Simulation summary

At the PBEsol level, iron(II) pyrophosphate (Fe2P2O7) in C2/m, #12 shows a magnetization M of 0.7 μB per atom.
According to PBEsol, a (100)-oriented Zr2Rh2Ag surface in P4/mbm, #127 (film 11.2 angstroms in thickness) has a surface energy of 2.0 J m-2.
At the r2SCAN+rVV10 level, a F-on-O substitution (FO) in a sheet of nickel dioxide (NiO2) (substitution level 1/24) (remark: doubtful) shows an E_vac − E_CBM of 7.3 eV.
At the HSE06 level, a (110)-oriented CaScSe2 surface in P4/mmm, #123 (film 8.4 angstroms in thickness) (remark: doubtful: it includes the strain energy of another functional's geometry) shows a surface energy of 0.4 J m-2.
According to r2SCAN, a (11-20) slab of LaAgPb (~7 Å thick, outermost Ag replaced by Au) (remark: doubtful) has a DOS within ~0.2 eV of EF of 0.392 states/eV per atom.
According to LDA, Mo2VSe5Te in Cm has a magnetization M of 0.1 μB per atom.
At the r2SCAN level, parkerite-type Ni3Bi2Se2 shows a DOS within ~0.4 eV of EF of 0.333 states/eV per atom.
At the vdW-DF-cx level, Sc3CuZn2CdSi2 in Amm2 shows an enthalpy of formation of -0.6 eV per atom.
At the HSE06 level, a (11-20)-oriented Pt2Cu3Al2 surface in R3m, #160 (film 5.5 angstroms in thickness) shows a work function of 4.4 eV.
At the r2SCAN level, a neutral vacant Sr site (VSr) in SrCaMgPAs in Cmc2_1, #36 (60 atoms per supercell, pure elements as reference) shows a formation energy E_f of 5.2 eV.
According to vdW-DF2, a (0001)-oriented ZrTi6Ge4 surface in R-3m, #166 (film 14.0 angstroms in thickness) (remark: doubtful: it includes the strain energy of another functional's geometry) has a surface energy of 1.3 J m-2.
According to PBEsol, a neutral O vacancy (next to 1 V) in Y6VO12 in R-3 (38-atom cell, from the pure elements) has a formation energy E_f of -0.6 eV.
According to PBEsol, a neutral native Zr interstitial (Zr(i)) in YZrP2 in R-3m, #166 (28 atoms per supercell, pure elements as reference) has a formation energy E_f of 4.9 eV.
According to MS0, an isolated sheet of PoBiBr in P3m1, #156 (number of layers: 1) has a directionally averaged hole effective mass (harmonic mean) of 0.408 m0.
At the rigid-ion Morse (force field) level, Sr3ScCrO6 in R-3c (remark: not the ground state) shows a stiffness matrix element C44 of 45.40 GPa and a ν (Hill average) of 0.269.
At the r2SCAN level, a neutral Se-on-W antisite (SeW) (next to 4 S and 2 Se) in NbW3S2Se6 in Imm2, #44 (24 atoms per supercell, pure elements as reference) (remark: doubtful: it includes the strain energy of another functional's geometry) shows a formation energy E_f of 4.4 eV.
At the r2SCAN level, Pt4Ni3PdAu4Ga4 in I4mm shows an enthalpy of formation of -0.3 eV per atom.
At the r2SCAN level, a (0001)-oriented Ti3Pd4In2 surface in P-3m1, #164 (film 8.5 angstroms in thickness) shows a mean NN distance of 2.650 angstrom, a film thickness measured between the outermost atomic centers of 6.713 angstrom and a minimum atomic pair distance r_min of 2.587 angstrom.
At the r2SCAN+D3(BJ) level, the (10-11) surface of SrTiO3 in R-3 (4.4 Å film) shows a theoretical Eg of 4.1 eV. In experiments on bulk SrTiO3 (perovskite), the band gap is 3.2 eV (approximate value).
According to HISS, a neutral vacant Cu site (VCu) in Sr2NiCuAs2 in P-6m2, #187 (24-atom simulation cell) (remark: doubtful) has a DOS within ~0.4 eV of EF of 0.326 states/eV per atom.
According to r2SCAN, a neutral vacant In site (VIn) in Hf3Ti2In3 in P6_3/mcm, #193 (32 atoms per supercell, pure elements as reference) has a formation energy E_f of 3.2 eV.
According to SCAN+rVV10, a neutral In vacancy (6-fold site) in CaMg6In4 in P-6m2 (33-atom cell) has a DOS within ~0.4 eV of EF of 0.356 states/eV per atom.
At the HSE06 level, Sn2Pt3S3Se7 in P3m1, #156 shows a DOS within ~0.4 eV of EF of 0.068 states/eV per atom.
According to r2SCAN, Pt4Pd4Bi in I4/mmm, #139 has an enthalpy of formation of -0.1 eV per atom.